Computed values

CuCo₃N in Pm3̄m, #221 / SOGGA11 (remark: without LO-TO splitting) / top zone-centre optical mode 579 1/cm
Zn₃LaSi in I4mm, #107 / DFT (r2SCAN) / ρ 6.432 g cm⁻³ / average nearest-neighbor distance 2.630 angstrom / a 4.198 angstrom / c lattice constant 10.64 angstrom / average distance from the Si site to its 5 nearest neighbors 2.536 angstrom